| Crystal | Space group | Functional | Net magnetic moment [μB/atom] |
|---|---|---|---|
| monoclinic Fe$_3$Mn$_2$ | C2/m, No. 12 | DFT-HSE06 | 3.37 |